Computed values

r2SCAN+rVV10 gives H2O on unpassivated, bare Mo(110) (intact molecule, surface coverage 0.89 nm^-2) (remark: at best metastable, as a reacted form is lower in r2SCAN+rVV10) a d_min(O_ads-Mo_surf) of 2.29 Å and a largest-magnitude change in O-H bond length on adsorption (signed) of 0.008 Å. HSE gives Li(i) migration in theta-aluminium oxide in C2/m (path: the lowest for long-range travel along one line, charge +1) (remark: not checked against measurements) a diffusion barrier of 0.38 eV, a migration volume (positive if pressure raises the barrier) of 0.8 Å³, a biaxial strain sensitivity of the activation energy for migration, (001) plane, tension positive of -32 meV/% and a strain coefficient of the migration energy under uniaxial tension along [100] of -20 meV/%. r2SCAN+rVV10 gives a free-standing ZrO2 slab (parent phase: antipolar orthorhombic Pbca, orientation: (210), cation layers: 3) (indexing cell: 10.1 × 5.3 × 5.1 Å, adsorbates: none) (remark: not checked against measurements) an E(parent bulk) − E(monoclinic P21/c bulk) of 21.0 meV per cation. RPBE gives the Zr adatom on Al/Zr-terminated L12 Zr3Al(100) (top atoms shifted to the lowest form found in the cut's own cell) (remark: the same calculation in r2SCAN missed its lab check on pure metals' adatoms; its lowest form is Zr on Al's site plus Al adatom) an E_m of 1.12 eV, a sum of formation and migration energies for diffusion, stoichiometric composition at 300 °C of 2.30 eV and a migration barrier counted from the lowest metastable state on its path of 0.80 eV. r²SCAN predicts that an O atom (bonded to 3 In and 1 Zn; 2.96 Å from the defect) at an O vacancy holding two H (charge +2; as one H on metal and a hydroxyl; the missing O was bonded to 2 In and 1 Ga; nearest metals Ga at 1.8 Å, In at 2.4 Å, Zn at 2.9 Å, In at 3.0 Å and In at 3.7 Å) in amorphous InGaZnO4 (cooled at 270 K/ps) (remark: not checked against measurements; a learned potential made the glass; without the cell's charged background, about 0.2 eV higher per unit of positive charge; with the core hole its sign may differ) has an initial-state oxygen 1s core-electron binding energy minus its mean value in the film without defects of 0.63 eV and an O 1s binding energy shift without final-state effects, relative to the same atom in the absence of the defect of 0.20 eV. rev-vdW-DF2 predicts that the band of the Si-H stretch of SiH bonded to three C (the higher in wavenumber of 2 such; 2 modes per cell) at the reacting site after the step Si-H* + HfCl4 → Si-HfCl3* + HCl on (0001)-oriented SiC (4H polytype) with one hydrogen atom bonded to each uppermost silicon atom (1.0 nm² supercell) (remark: the product may have lower forms) has a mean harmonic wavenumber weighted by IR intensity of 2172 cm⁻¹. r²SCAN gives the polar Pca2₁ phase of ZrO2 with 12.5 cat.% La and compensating vacancies on 3.12% of O sites (σ = 0, single SQS configuration, Zr28La4O62) (remark: not checked against measurements; the polar phase is strongly distorted) a cell length a of 5.296 Å, a unit-cell parameter b of 5.150 Å and a c-axis lattice constant of 5.208 Å. B2GP-PLYP-D3(BJ)//ωB97X-D3(BJ) gives free-electron attachment to vapor-phase AlCl3(AsH3) releasing one chlorine atom and leaving AlCl2(AsH3)⁻ as a loosely bound adduct of its fragments (remark: not checked against measurements) a thermochemical threshold at 0 K of 3.20 eV. rev-vdW-DF2 predicts that the ALD surface step SiH4* + Cl* → SiH3* + HCl* on Rh(111) with 6.0 nm⁻² of preadsorbed Cl (1.01 nm² surface supercell) (remark: this method missed its lab check on clean surfaces' barriers; a pose with a barely broken bond is lower; an adsorbed state may be short-lived; it may split as it lands) has a ΔE‡ from the separately adsorbed reactants of 0.66 eV. ωB97M-V/SMD//B3LYP-D4 gives the sixth transition state in the aqueous cleavage of the Si-N bond of Si(NH2)2F-NHSiH3 (a cluster model of silicon nitride) by H3PO4 (4 further explicit waters, etchant at 1 mol/L, associative path; at this point: Si-N breaks) a Wiberg bond index of the Si–N bond to the leaving group of 0.07, a partial charge on the central Si from IAO population analysis of 1.88 e and an IAO partial charge of the leaving nitrogen atom of -1.02 e. optB88-vdW//rev-vdW-DF2 predicts that SiI2N(C(CH3)(NCH3))(CH3)_ad → SiIN(C(CH3)(NCH3))(CH3)_ad + I_ad at the silicon-terminated (011) surface of MnP-structured RhSi (b < a < c) (remark: the same calculation in rev-vdW-DF2 missed its lab check; the saddle has no imaginary mode on a rigid slab) has an activation energy from the adsorbed reactant of 0.00 eV. RPBE//rev-vdW-DF2 predicts that the reaction Ru(C2H5)Cp(CO)2* + O* → Ru(cyclo[CCHCHCHCH])(C2H5)(CO)2* + OH* on Ru(10-15) has a ΔE‡ from the separately adsorbed reactants of 1.40 eV.